DFT results

Cu₂AgSbS₄ (I4̄2m), (211) surface plane by r2SCAN+rVV10 -> γ_surf 0.5 J/m^2
Ti8MnPd3In4 (P4/mmm), (100) surface by r2SCAN -> γ_surf 1.6 J/m^2
Th₄NiN₃ (Cmcm), (101) surface plane, spin-restricted by r2SCAN -> γ_surf 1.2 J/m^2
CsCl-type OsHf, (211) surface plane by r2SCAN -> γ_surf 3.1 J/m^2
CaB2O4 (Pbcn), (001) surface by r2SCAN -> γ_surf 0.4 J/m^2
AgSbTe (P1̄), (011) surface plane by r2SCAN+rVV10 -> γ_surf 0.4 J/m^2
VBO₄ (C222₁), (101) surface plane by r2SCAN -> γ_surf 0.3 J/m^2
TaOI₂Br (Cm), (010) surface plane by r2SCAN+rVV10 -> γ_surf 0.6 J/m^2